Computed values

compound	symmetry	method	result
Tl2CdGeTe4	I-42m	HSEsol	heat of formation -0.31 eV/atom
Ag₂TaNbO₆	P2₁/c	r2SCAN	net magnetic moment μ 0.00 μB/atom